First-principles data

## InGaZnO4 (amorphous, quench rate = 270 K/ps), Zn atom (bonded to 5 O at 1.88 to 2.24 Å), defect-free quenched configuration #1
r²SCAN results
remark: such values missed their lab check; a learned potential made the glass
QCC C_Q for Zn-67: -23.3 MHz
EFG asymmetry parameter η: 0.55